DFT results

α-Al2O3 in R-3c, Ge on Al's site next to Mg on Al's site, charge +1, spin 1/2, about C1 symmetry; HSE (remark: HSE06, which gave the structure, may spread the hole too far); summed spin population Σρ(Al): -0.02 electrons; summed spin population Σρ(Ge): 0.00 electrons; summed spin population Σρ(Mg): 0.00 electrons; summed spin population Σρ(O): 1.01 electrons
AlN (aluminum nitride), Y–Y complex ($\mathrm{Y_{Al}}$–$\mathrm{Y_{Al}}$), charge -1, spin 1/2, about Cs symmetry; PBEsol on HSE06 geometries; summed spin population Σρ(Al): 0.29 electrons; summed spin population Σρ(N): 0.33 electrons; summed spin population Σρ(Y): 0.38 electrons
polar orthorhombic hafnia in Pca2$_1$, Al–N complex ($\mathrm{Al_{Hf}}$–$\mathrm{N_{O}}$), charge +1, spin 1/2, on the O site with 3 Hf at a mean 2.10 Å, about C1 symmetry; PBEsol on HSE06 geometries (remark: the electron may be partly the host's own); summed spin population Σρ(Al): 0.00 electrons; summed spin population Σρ(Hf): 0.02 electrons; summed spin population Σρ(N): 0.75 electrons; summed spin population Σρ(O): 0.24 electrons
alpha-quartz germania, Al–Hf complex ($\mathrm{Al_{Ge}}$–$\mathrm{Hf_{Ge}}$), charge 0, spin 1/2, about C1 symmetry; DD-PBE0 on HSE06 geometries (remark: HSE06, which gave the structure, may spread the hole too far); summed spin population Σρ(Al): -0.01 electrons; summed spin population Σρ(Ge): 0.00 electrons; summed spin population Σρ(Hf): -0.01 electrons; summed spin population Σρ(O): 1.02 electrons